First-principles data

parallel-oriented MoS2 bilayer during a lateral shift of its top layer from AbA BcB to AbA CaC stacking, with +4% biaxial strain applied, stacking notation starts at the bottom, capitals mark anions by rev-vdW-DF2 (remark: the same calculation in r2SCAN+rVV10 missed its lab check; sensitive to the choice of valence shells) => shear domain wall width (Frenkel-Kontorova model) 3.30 nm
a parallel bilayer of InSe sliding from AbbA BccB to AbbA CaaC stacking, sites lettered from the bottom, anions in capitals by LDA (remark: the same calculation in r2SCAN+rVV10 missed its lab check) => shear domain wall width (Frenkel-Kontorova model) 3.26 nm
PtSe2 bilayer with antiparallel layers shifting laterally from AbC AcB to AbC BaC stacking order, compressive normal stress of 4 GPa across the layers, letters run bottom to top, capital letters denote anions by rev-vdW-DF2 (remark: the same calculation in r2SCAN+rVV10 missed its lab check; sensitive to the choice of valence shells) => shear domain wall width (Frenkel-Kontorova model) 1.81 nm
SnS2 bilayer with antiparallel layers shifting laterally from AbC AcB to AbC BaC stacking order, compressive normal stress of 1 GPa across the layers, letters run bottom to top, capital letters denote anions by LDA (remark: the same calculation in r2SCAN+rVV10 missed its lab check) => shear domain wall width (Frenkel-Kontorova model) 2.61 nm
parallel-oriented WS2 bilayer during a lateral shift of its top layer from AbA BcB to AbA CaC stacking, compressive normal stress of 4 GPa across the layers, letters run bottom to top, capital letters denote anions by LDA (remark: the same calculation in r2SCAN+rVV10 missed its lab check) => shear domain wall width (Frenkel-Kontorova model) 2.49 nm
bilayer H-MoTe2 at 0° twist with one layer sliding from the AbA BcB to the AbA CaC configuration, compressive normal stress of 1 GPa across the layers, letters run bottom to top, capital letters denote anions by r2SCAN+rVV10 (remark: this method missed its lab check) => shear domain wall width (Frenkel-Kontorova model) 3.01 nm
an antiparallel bilayer of PtS2 sliding from AbC AcB to AbC BaC stacking, at +4% biaxial strain, sites lettered from the bottom, anions in capitals by LDA (remark: the same calculation in r2SCAN+rVV10 missed its lab check) => shear domain wall width (Frenkel-Kontorova model) 2.93 nm
an antiparallel bilayer of HfS2 sliding from AbC AcB to AbC BaC stacking, under a vertical pressure of 1 GPa, sites lettered from the bottom, anions in capitals by r2SCAN+rVV10 (remark: this method missed its lab check) => shear domain wall width (Frenkel-Kontorova model) 4.09 nm
a parallel bilayer of MoSe2 sliding from AbA BcB to AbA CaC stacking, at +1% biaxial strain, sites lettered from the bottom, anions in capitals by rev-vdW-DF2 (remark: the same calculation in r2SCAN+rVV10 missed its lab check; sensitive to the choice of valence shells) => shear domain wall width (Frenkel-Kontorova model) 3.56 nm
parallel BN bilayer along the Ab Bc → Ab Ca sliding path, compressive normal stress of 8 GPa across the layers, letters run bottom to top, capital letters denote anions by rev-vdW-DF2 (remark: the same calculation in r2SCAN+rVV10 missed its lab check; sensitive to the choice of valence shells) => shear domain wall width (Frenkel-Kontorova model) 3.89 nm
bilayer α-In2Se3 with oppositely polarized layers (tetrahedral sides inward) sliding from AcBbA BcCaB into AcBbA CaAbC registry, with +4% biaxial strain applied, stacking notation starts at the bottom, capitals mark anions by LDA (remark: the same calculation in r2SCAN+rVV10 missed its lab check) => shear domain wall width (Frenkel-Kontorova model) 2.71 nm
HfSe2 bilayer with antiparallel layers shifting laterally from AbC AcB to AbC BaC stacking order, stacking written from the bottom layer up, anion sites capitalized by r2SCAN+rVV10 (remark: this method missed its lab check) => shear domain wall width (Frenkel-Kontorova model) 4.70 nm